InGaZnO4 in the amorphous state, Zn atom (bonded to 5 O; 3.60 Å from the defect) at an O vacancy holding one H (charge -1; as H on metal; the missing O was bonded to 3 In and 1 Ga; nearest metals Ga at 1.5 Å, Zn at 1.9 Å, Ga at 2.2 Å, Zn at 3.2 Å and Ga at 3.3 Å) by HSE06 on r2SCAN geometries (remark: such values missed their lab check; a learned potential made the glass; metals trap two of the electrons, and in HSE06 such forms are almost never as stable as charge +1) => electric quadrupole interaction constant C_Q(⁶⁷Zn) 17.8 MHz